| Crystal | System | Method | H-N distance (breaking bond) [Å] | H-N Mayer bond order (breaking bond) | Co-H distance (forming bond) [Å] | Co-H Mayer bond order (forming bond) | Co-N distance (forming bond) [Å] | Co-N Mayer bond order (forming bond) |
|---|---|---|---|---|---|---|---|---|
| transition state of the gas-phase reaction CoCp(CO) + Si(NH2)(OSiH3)3 → CoH(NHSi(OSiH3)3)Cp(CO) | triplet path; second reactant: a molecular model of an amino group on oxide; surface modeled: silicon oxynitride | ωB97X-D3(BJ) | 1.69 | 0.19 | 1.47 | 0.67 | 1.90 | 0.78 |